Calculated properties

GaIn2Se3 [C2/m, no. 12] by vdW-DF2 => GaSe–InSe mixing energy (C2/m endmembers as reference) 5.458 meV atom⁻¹